Calculated properties

Q: What does r2SCAN ΔSCF on r2SCAN+rVV10 geometries give for a surface Cu atom (bonded to 7 Cu; level with the surface's top heavy atom; one of 12 alike) of bare Cu(110)?
A: The Cu 2p3/2 binding energy (referenced to the Fermi level, calibrated to one measured line) is 932.38 eV, the ΔEB(Cu 2p3/2) relative to the substrate line is -0.43 eV, the Cu 2p3/2 BE shift from the substrate line (initial-state part only) is -0.71 eV and the Cu 2p3/2 XPS shift due to final-state effects, measured from the substrate's own peak is 0.28 eV.